First-principles data

| compound | symmetry | case | method | result |
|---|---|---|---|---|
| TiSn3S4Se4 | P3m1 | +2% uniaxial strain along [0001], other dimensions held | PBE+D3(BJ) | average nearest-neighbor distance 2.601 Å; minimum first-shell distance around Sn 2.584 Å; maximum distance from Sn to its first-shell neighbors 2.688 Å |
| LaAgOS | I-4m2 | in the unit cell of ErAgOS | DFT-PBE | average nearest-neighbor distance 2.499 Å; mean distance between the La site and its first-shell neighbors 2.610 Å |
| Ti3Nb2N5 | R-3m | +1.2% shear strain between [11-20] and [0001] | DFT (LDA) | average nearest-neighbor distance 2.098 Å; minimum first-shell distance around Nb 2.166 Å; maximum distance from Nb to its first-shell neighbors 2.188 Å |
| FeScO3 (iron scandium oxide) | R32 | in the unit cell of FeGaO3 | DFT-PBEsol | average nearest-neighbor distance 1.925 Å; average Sc-site bond length (6 nearest neighbors) 2.055 Å |
| intermetallic MgLa6In | P4/mmm | in the unit cell of MgLa6Al | DFT-PBEsol | average nearest-neighbor distance 3.486 Å; average In-site bond length (12 nearest neighbors) 3.487 Å |
| intermetallic Co2MnTi | Fm-3m | in the unit cell of Co2MnGa | DFT-PBE | average nearest-neighbor distance 2.475 Å; average Ti-site bond length (8 nearest neighbors) 2.475 Å |
| ReMoS4 | P-3m1 | on the lattice of TaMoS4 | PBE+D3(BJ) | average nearest-neighbor distance 2.406 Å; average Re-site bond length (6 nearest neighbors) 2.396 Å |
| AlN (aluminum nitride) | F-43m | in the unit cell of GaN | DFT-PBEsol | average nearest-neighbor distance 1.948 Å; average Al-site bond length (4 nearest neighbors) 1.948 Å |